DFT results

Calculations on wurtzite InSb (space group P63mc) (-1.6% biaxial strain in the (0001) plane) with GGA-PBE yield a min. optical phonon freq. at Γ (imag. as negative) of 28.08 1/cm.